compound	space group	system	theory	remark	mean electron mass [m_e]
tetragonal YOCl	P4/nmm	-	PBEsol	-	0.52
HfGeSi4N8	R3m	under biaxial strain of -3% in the (10-10) plane, other dimensions fixed	LDA	-	0.40
Mo2Se3Te	Pmm2	-	LDA	doubtful	0.74
Al2AsSb	P-4m2	+3% equibiaxial strain in (001)	PBEsol	-	0.11
WMo2S6	P3m1	-	PBEsol	-	0.59
SnSi3O8	C2/m	-	PBE	-	0.34
Ba2SrTi3O9	P4mm	-	r2SCAN	-	0.68
InGaS2	P-6m2	-	r2SCAN	-	0.18
SiGeSeS3	P1	-	optB86b-vdW	-	0.71
ZrSi2N4	Pm	-2.4% uniaxial strain along [010]	LDA	doubtful: the k-points may have missed a band edge, or a crossing of bands	1.11
Mg2Hg3STe4	Cm	-	PBE	doubtful: the gap is so narrow that the bands may be inverted	0.04
GeSi2O6	C2	-4.5% biaxial strain in the (001) plane	GLLB-SC	-	0.56
CdZn3Te4	Cm	-0.75% equibiaxial strain in (001)	PBEsol	-	0.08
Ge5SiN8	I-4	-	LDA	-	0.24
Zr3HfO8	Amm2	-	PBEsol	-	0.79
Ge3SiO8	P2/m	at 10 GPa	GLLB-SC	-	0.36
LiNbO3-type ZnGeO3	R3c	-	r2SCAN+D3(BJ)	-	0.25
InAlPAs	R3m	-0.5% equibiaxial strain in (0001)	AM05	-	0.08
In3AlN4	Pm	+1.5% equibiaxial strain in (100)	PBE+D3	-	0.08
Pb2ZnS2Se	P3m1	-	revPBE	-	0.24
Hf2ZrTiS8	P-42m	at 5 GPa	LDA	-	0.18
ZrHfSiO6	P2	uniaxial [010] strain of +4.5%	LDA	-	0.64
SnGeSSe3	P3m1	-	r2SCAN+D3(BJ)	-	0.38
SnSiO4	F-43m	-	rSCAN	-	0.50
Ga2AlSbAs2	Pm	-	r2SCAN+rVV10	-	0.08
Mo2SSe3	-	two-dimensional (2D) nanosheet, +1.6% equibiaxial in-plane strain	GFN1-xTB (tight binding)	-	0.56
Cd3ZnSeTe3	R3m	at 0.5 GPa	LDA	-	0.06
fluorite-type SrCl2	Fm-3m	under biaxial strain of +2% in the (001) plane, other dimensions fixed	PBEsol	-	0.38
Ge2TeSe	-	two-dimensional (2D) nanosheet, -1% uniaxial strain along the shortest lattice vector	RPBE	doubtful	0.17
Hf2N2S	P6_3/mmc	under biaxial strain of -4.5% in the (0001) plane, other dimensions fixed	RPBE	-	0.40
AlB2N3	Cm	-2.4% equibiaxial strain in (001)	rev-vdW-DF2	-	0.89
Hf3Se5S	-	sheet	PBE	-	0.35